DFT results

compound & symmetry & functional & result \\
\hline
BeSnN₂ & I4̄2d & DFT (r2SCAN) & mean Bader charge (Be) 1.73 e; mean Bader charge (Sn) 1.95 e; mean Bader charge (N) -1.84 e \\
ZnFeF₄ & Cmmm & r2SCAN+U & mean Bader charge (Zn) 1.53 e; mean Bader charge (Fe) 1.61 e; mean Bader charge (F) -0.79 e \\
Sn₂SbTe & R3̄m & r2SCAN+rVV10 & mean Bader charge (Sn) 0.52 e; mean Bader charge (Sb) -0.47 e; mean Bader charge (Te) -0.57 e \\
SrAgAl₃ & I4mm & DFT (r2SCAN) & mean Bader charge (Sr) 1.35 e; mean Bader charge (Ag) -1.81 e; mean Bader charge (Al) 0.15 e \\
La₈RhSb₂ & C2/m & DFT (r2SCAN) & mean Bader charge (La) 0.70 e; mean Bader charge (Rh) -2.02 e; mean Bader charge (Sb) -1.78 e \\
Mg₃Ni₂Ga₉ & Immm & DFT (r2SCAN) & mean Bader charge (Mg) 1.60 e; mean Bader charge (Ni) -0.56 e; mean Bader charge (Ga) -0.41 e \\
FeNbTe₃ & P2₁/m & r2SCAN+rVV10 & mean Bader charge (Fe) 0.38 e; mean Bader charge (Nb) 1.24 e; mean Bader charge (Te) -0.54 e \\
Yb₃AuIn₃Ge₂ & P6̄2m & DFT (r2SCAN) & mean Bader charge (Yb) 1.36 e; mean Bader charge (Au) -1.41 e; mean Bader charge (In) 0.04 e; mean Bader charge (Ge) -1.39 e \\
La₂PdP₂ & P6₃/mmc & DFT (r2SCAN) & mean Bader charge (La) 1.69 e; mean Bader charge (Pd) -0.57 e; mean Bader charge (P) -1.41 e \\
Sr₆Zn₂Bi & Immm & DFT (r2SCAN) & mean Bader charge (Sr) 0.98 e; mean Bader charge (Zn) -1.84 e; mean Bader charge (Bi) -2.20 e \\
Ca4InGe4 & C2/c & DFT (r2SCAN) & mean Bader charge (Ca) 1.36 e; mean Bader charge (In) -0.29 e; mean Bader charge (Ge) -1.28 e \\
SrAu₃Be & P4/nmm & DFT (r2SCAN) & mean Bader charge (Sr) 1.48 e; mean Bader charge (Au) -0.99 e; mean Bader charge (Be) 1.50 e \\
InGeO₃ & C2/c & DFT (r2SCAN) & mean Bader charge (In) 1.46 e; mean Bader charge (Ge) 2.48 e; mean Bader charge (O) -1.32 e \\
Sr₂UO₄ & Pbam & r2SCAN+U & mean Bader charge (Sr) 1.57 e; mean Bader charge (U) 2.49 e; mean Bader charge (O) -1.41 e \\
Sr2Pd2Ga3 & C2/m & DFT (r2SCAN) & mean Bader charge (Sr) 1.32 e; mean Bader charge (Pd) -1.04 e; mean Bader charge (Ga) -0.19 e \\
CaTiN₂ & Pmmn & DFT (r2SCAN) & mean Bader charge (Ca) 1.50 e; mean Bader charge (Ti) 1.98 e; mean Bader charge (N) -1.74 e \\
Sr₂Ag₆Sn & P3̄m1 & DFT (r2SCAN) & mean Bader charge (Sr) 1.38 e; mean Bader charge (Ag) -0.39 e; mean Bader charge (Sn) -0.45 e \\
ordered Sr₀.₅Ca₀.₅Sn₃ & P6̄m2 & DFT (r2SCAN) & mean Bader charge (Sr) 1.33 e; mean Bader charge (Ca) 1.38 e; mean Bader charge (Sn) -0.45 e \\
VNi₆Ga & P4/mmm & DFT (r2SCAN) & mean Bader charge (V) 1.17 e; mean Bader charge (Ni) -0.27 e; mean Bader charge (Ga) 0.43 e \\
Ir(SO₄)₂ & C2/m & r2SCAN+rVV10 & mean Bader charge (Ir) 1.85 e; mean Bader charge (S) 3.95 e; mean Bader charge (O) -1.22 e \\
Zn₂CoWO₆ & R3 & r2SCAN+U & mean Bader charge (Zn) 1.37 e; mean Bader charge (Co) 1.46 e; mean Bader charge (W) 3.20 e; mean Bader charge (O) -1.23 e \\
PtAg₆Au & P4/mmm & DFT (r2SCAN) & mean Bader charge (Pt) -0.48 e; mean Bader charge (Ag) 0.14 e; mean Bader charge (Au) -0.34 e \\
Nd₃Si₂S₈I & C2/c & DFT (r2SCAN) & mean Bader charge (Nd) 2.01 e; mean Bader charge (Si) 2.73 e; mean Bader charge (S) -1.36 e; mean Bader charge (I) -0.61 e \\
ScCo₅Al₄ & P4/mmm & DFT (r2SCAN) & mean Bader charge (Sc) 1.40 e; mean Bader charge (Co) -1.82 e; mean Bader charge (Al) 1.92 e \\